Computed values

compound & space group & system & method & eQV_zz/h (⁶⁷Zn) [MHz] & quadrupole asymmetry parameter & site spin magnetisation (Voronoi-cell integration) [electrons] \\
\hline
wurtzite zinc oxide & P6$_{3}$mc & lead replacing zinc, charge +1, spin 1/2, about C3v symmetry, nucleus: Zn with 4 O at 1.95 to 2.00 Å, 3.32 Å from the atom with the most spin, mean of 3 alike & DFT-HSE06 & 10.3 & 0.32 & 0.001 \\